Calculations on orthorhombic Cu2MgSiSe4 (Pmn21, #31) with r2SCAN yield a mass per unit volume of 4.69 g/cc, a signed distance to the hull of all other phases (positive above) of 13 meV atom⁻¹ and a cohesive energy (E_coh) of 3.68 eV per atom. When it is measured, the density is 4.676 g/cm³ (orthorhombic, single crystal, calculated from X-ray cell). Calculations on Ca2MgWO6 (P21/c) with r2SCAN yield a mass per unit volume of 5.53 g/cc, a signed distance to the hull of all other phases (positive above) of -28 meV atom⁻¹ and a cohesive energy (E_coh) of 6.10 eV per atom. Calculations on cubic lanthanum aluminate (Pm-3m, #221) with r2SCAN yield a mass per unit volume of 6.54 g/cc, a signed distance to the hull of all other phases (positive above) of -67 meV atom⁻¹ and a cohesive energy (E_coh) of 6.82 eV per atom. In experiments on LaAlO3 (perovskite, R-3c), the density is 6.532 g/cm³ (from unit-cell volume). With r2SCAN, we obtain for TaV (Cmmm) a mass per unit volume of 11.92 g/cc, a signed distance to the hull of all other phases (positive above) of 157 meV atom⁻¹, a cohesive energy (E_coh) of 6.26 eV per atom and an electronic DOS g(EF) of 0.99 per eV per atom. With r2SCAN, we obtain for hexagonal Ba3SrTa2O9 (P63/mmc, #194) a mass per unit volume of 6.70 g/cc, a signed distance to the hull of all other phases (positive above) of 15 meV atom⁻¹ and a cohesive energy (E_coh) of 6.55 eV per atom. Calculations on monoclinic Sb4O5Br2 (P21/c, #14) with r2SCAN+rVV10 yield a mass per unit volume of 5.34 g/cc, a signed distance to the hull of all other phases (positive above) of -7 meV atom⁻¹ and a cohesive energy (E_coh) of 3.88 eV per atom. With r2SCAN, we obtain for rhombohedral MnPt15Sc16O56 (R-3m, #166) a mass per unit volume of 8.00 g/cc, a signed distance to the hull of all other phases (positive above) of 3 meV atom⁻¹ and a cohesive energy (E_coh) of 5.74 eV per atom. With r2SCAN, we obtain for orthorhombic NbGe (Cmcm, #63) a mass per unit volume of 8.22 g/cc, a signed distance to the hull of all other phases (positive above) of 185 meV atom⁻¹, a cohesive energy (E_coh) of 5.43 eV per atom and an electronic DOS g(EF) of 0.65 per eV per atom.